HfNi2Si(0001) surface [P63/mmc]
functional: RPBE
E_ads(H) from RPBE: -0.98 eV